DFT results

Within r2SCAN+rVV10, for the best-conducting or the mean polarisation, RbCd4Bi2As (space group R-3m, #166) (remark: above a zero of ε1 at 0.75 eV that is too damped to count) is found to have an energy of the first plasmon for the polarisation of highest conductivity or averaged over polarisations of 10.01 eV.
Within r2SCAN+rVV10, PtBe (space group Pm-3m, #221) is found to have a volume of 11.2 Å³/atom.
TlCuPdSe5 (space group P21/m, #11) was studied in HSE06, where its theoretical Eg equals 1.37 eV.
H5O2F (space group P21, #4) was studied in r2SCAN+rVV10, where its volumetric mass density equals 1.44 g/cm³, its energy relative to competing phases equals 19 meV/atom and its E_coh equals 3.52 eV/atom.
AcThPTe (space group R3m, #160) was studied in r²SCAN, where its volumetric mass density equals 8.22 g/cm³, its energy relative to competing phases equals 73 meV/atom, its E_coh equals 5.46 eV/atom and its electronic density of states at the Fermi level N(EF) equals 0.30 per eV per atom.
Within r2SCAN with independent particles and HSE06's gap, Pt3V2Se8 (space group Pbam) is found to have a theoretical maximum solar cell efficiency for a film 100 nm thick of 22.5 %.
Within r²SCAN, LiMgPdGe (space group F-43m) is found to have a smallest principal value of ħω_p of 6.44 eV, a solar absorptance αs (flat surface) of 36 %, a Q_LSP (−ε′/ε″) at 633 nm of 0.99, a spectral reflectance at 633 nm of 47 %, a visible light transmittance of a film 10 nm thick of 82 % and a polarization contrast in reflectance at 633 nm of 0 points.
disilver oxalate (AgCO2) (space group P21/c, #14) was studied in r2SCAN+rVV10, where its lowest optical phonon frequency equals 37 cm⁻¹, its ω_max(Γ) with LO–TO splitting equals 1665 cm⁻¹, its total width of the hyperbolic bands equals 267 cm⁻¹ and its lowest polar phonon frequency equals 69 cm⁻¹.
BiBr2F (space group Cmc21, #36) was studied in optB86b-vdW, where its net spin moment equals 0.00 Bohr magnetons per atom.
Within r2SCAN with spin-orbit coupling, IrPSe (space group Pmn21, #31) is found to have an energy gap from the r2SCAN meta-GGA with spin-orbit interaction of 0.93 eV.
Within the Bethe-Salpeter equation (on r2SCAN's bands), KInBr2 (space group R-3m, #166) is found to have an Eb^BSE (lowest singlet exciton) of 0.400 eV, an energy separation from S1 to the first bright excitonic state of 0.000 meV, an energy of the first non-dark singlet exciton relative to the lowest singlet of 0.000 meV, a total oscillator strength of the lowest bright exciton of 0.31 per nm³ and an oscillator strength f of the lowest-energy bright exciton, maximized over light polarization of 0.9 per nm³.
Lu2RhIr (space group Fm-3m, #225) was studied in r²SCAN, where its ω_log (r2SCAN) equals 11.7 meV and its r2SCAN product λ⟨ω²⟩ of EPC constant and mean square phonon frequency equals 11 meV².
Sr2CoTaO6 (space group Fm-3m) was studied in r2SCAN+U, where its theoretical Eg equals 2.59 eV.
Within PBEsol, from the optical spectrum, Au2Zn2Sn (space group I4/mmm, #139) (wavelength: 633, thickness: 10) is found to have a Drude plasma frequency of 6.91 eV.
Sr2H3I (space group P-3m1, #164) was studied in HSE06, where its theoretical Eg^dir equals 3.61 eV and its theoretical band gap in the presence of spin-orbit coupling equals 3.02 eV.
BaSn4Te5 (space group I4/mmm, #139) (temperature: 300) was studied in PET-OMAD, anharmonic (SCPH) (on a structure that the potential relaxed and DFT didn't), where its MLIP-based SCPH lowest static phonon frequency of the superlattice at 300 K equals 5 cm⁻¹, its static ω of the softest cell-doubling phonon (T = 300 K, SCPH, ML potential) equals 9 cm⁻¹, its static ω(Γ) of the lowest optical mode, if IR-active, at T = 300 K (SCPH, MLIP) equals 8 cm⁻¹, its lattice anharmonicity σ from SCPH calculations at 300 K with a machine-learned force field equals 0.45, its vibrational free energy at 300 K from SCPH with a machine-learned potential equals -90.1 meV/atom and its onset temperature of phonon stability (SCPH, ML potential) equals 250 K.
Within an optimally tuned hybrid (PBE-based), AgLuS2 (space group R-3m, #166) is found to have a tuned short-range Fock exchange fraction α of 26.7 % and a ⟨r²⟩ − ⟨r⟩² of the Wannier function used for tuning of 2.35 Å².
ScRh2B2 (space group P31, #144) was studied in r²SCAN, where its charge-current spin polarization Pj (majority spin positive) equals 0.0 %, its min. plasma freq. over all directions equals 1.83 eV, its max. eigenvalue of the ωp tensor equals 2.04 eV, its ρλ figure of merit equals 26.6 10⁻¹⁶ Ω m², its minimum ρλ over the transport axes equals 23.6 10⁻¹⁶ Ω m² and its product of bulk resistivity and mean free path along the least favourable axis equals 28.4 10⁻¹⁶ Ω m².
Within linear response in PBEsol, La3NiPd4 (space group P-6, #174) is found to have an electron-phonon interaction constant λ of 0.30.
V2WOs (space group Fm-3m, #225) was studied in r²SCAN, where its theoretical Eg equals 0.00 eV.
ScCoSi (space group Pnma, #62) was studied in r²SCAN, where its volume equals 14.5 Å³/atom.
Within r2SCAN+rVV10, Sr4Sb2O (space group I4mm, #107) (remark: without LO-TO splitting) is found to have a top zone-centre optical mode of 307 cm⁻¹.
Within r²SCAN, Rh3InPbSe2 (space group R-3m, #166) is found to have a volumetric mass density of 9.66 g/cm³, an energy relative to competing phases of 11 meV/atom, an E_coh of 4.25 eV/atom and an electronic density of states at the Fermi level N(EF) of 0.27 per eV per atom.
Within r²SCAN, Li4CaBi2 (space group R-3m, #166) is found to have a volume of 23.2 Å³/atom.